Computed values

| crystal | case | theory | dipole moment (0.8 Å apart) [D] | dipole moment (0.9 Å apart) [D] | dipole moment (1 Å apart) [D] | dipole moment (1.1 Å apart) [D] | dipole moment (1.2 Å apart) [D] | dipole moment (1.3 Å apart) [D] |
|---|---|---|---|---|---|---|---|---|
| neutral Kr atom interacting with a neutral Hf atom in vacuum | lowest electronic state found, positive when Hf carries the partial positive charge | scalar-relativistic r2SCAN | -3.48 | -2.58 | -1.80 | -1.74 | -0.64 | -0.32 |